Simulation summary

At the G₀W₀@r2SCAN, before the exciton level, BaPrInTiO6 (space group Pc) (remark: 4f levels left out) shows a theoretical QP gap Eg (G₀W₀, no e–h interaction) of 5.20 eV.
According to G₀W₀@r2SCAN, before the exciton, SrMgSi2F12 (space group P-3) has a theoretical QP gap Eg (G₀W₀, no e–h interaction) of 13.18 eV.
According to G₀W₀@r2SCAN, before the exciton, NaScGeS4 (space group Pnma) has a theoretical QP gap Eg (G₀W₀, no e–h interaction) of 3.44 eV.
At the G₀W₀@r2SCAN, before the exciton level, Be15Al4O21 (space group P31m) shows a theoretical QP gap Eg (G₀W₀, no e–h interaction) of 9.04 eV.
At the G₀W₀@r2SCAN, before the exciton level, ferroelectric tin thiohypodiphosphate shows a theoretical QP gap Eg (G₀W₀, no e–h interaction) of 3.26 eV.
At the G₀W₀@r2SCAN, before the exciton level, β-boron oxide (space group Cmc2_1) shows a theoretical QP gap Eg (G₀W₀, no e–h interaction) of 12.26 eV.
At the G₀W₀@r2SCAN, before the exciton level, potassium stannate (space group Pnma) shows a theoretical QP gap Eg (G₀W₀, no e–h interaction) of 4.91 eV.
According to G₀W₀@r2SCAN, before the exciton, BaPdO2 (space group R-3) has a theoretical QP gap Eg (G₀W₀, no e–h interaction) of 3.07 eV.
At the G₀W₀@r2SCAN, before the exciton level, BaSbF5 (space group Pbcm) shows a theoretical QP gap Eg (G₀W₀, no e–h interaction) of 7.97 eV.
At the G₀W₀@r2SCAN, before the exciton level, C6O3N6 (space group P2_1) shows a theoretical QP gap Eg (G₀W₀, no e–h interaction) of 5.59 eV.
At the G₀W₀@r2SCAN, before the exciton level, LiScGeS4 (space group P4_122) shows a theoretical QP gap Eg (G₀W₀, no e–h interaction) of 2.40 eV.
According to G₀W₀@r2SCAN, before the exciton, cesium dibromoiodide (space group Pnma) has a theoretical QP gap Eg (G₀W₀, no e–h interaction) of 4.29 eV.
At the G₀W₀@r2SCAN, before the exciton level, K4GeO3(NH2)2 (space group P2_1/c) shows a theoretical QP gap Eg (G₀W₀, no e–h interaction) of 5.41 eV.
According to G₀W₀@r2SCAN, before the exciton, Mg3Si4(BF4)6F16 (space group P-3) has a theoretical QP gap Eg (G₀W₀, no e–h interaction) of 13.94 eV.
At the G₀W₀@r2SCAN, before the exciton level, strontium orthovanadate (space group R-3m) shows a theoretical QP gap Eg (G₀W₀, no e–h interaction) of 6.15 eV.
At the G₀W₀@r2SCAN, before the exciton level, AlO(OH) (space group Pmn21) shows a theoretical QP gap Eg (G₀W₀, no e–h interaction) of 9.40 eV.
At the G₀W₀@r2SCAN, before the exciton level, GaAlS3 (space group Cc) shows a theoretical QP gap Eg (G₀W₀, no e–h interaction) of 3.99 eV.
At the G₀W₀@r2SCAN, before the exciton level, Mg2ScNbO6 (space group R3) shows a theoretical QP gap Eg (G₀W₀, no e–h interaction) of 6.08 eV.
According to G₀W₀@r2SCAN, before the exciton, Ba3SrY2Sb2O12 (space group R3) has a theoretical QP gap Eg (G₀W₀, no e–h interaction) of 6.45 eV.
At the G₀W₀@r2SCAN, before the exciton level, Rb4NaGeO3(NH)(NH2) (space group P-1) shows a theoretical QP gap Eg (G₀W₀, no e–h interaction) of 3.97 eV.
At the G₀W₀@r2SCAN, before the exciton level, Cs3Sb2Br9 (space group P-3m1) shows a theoretical QP gap Eg (G₀W₀, no e–h interaction) of 3.14 eV.
At the G₀W₀@r2SCAN, before the exciton level, strontium borophosphate (space group P3_1) shows a theoretical QP gap Eg (G₀W₀, no e–h interaction) of 9.06 eV.
According to G₀W₀@r2SCAN, before the exciton, LiGaO2 (space group Pna21) has a theoretical QP gap Eg (G₀W₀, no e–h interaction) of 6.26 eV.
At the G₀W₀@r2SCAN, before the exciton level, HgGaF5 (space group C2/c) shows a theoretical QP gap Eg (G₀W₀, no e–h interaction) of 6.01 eV.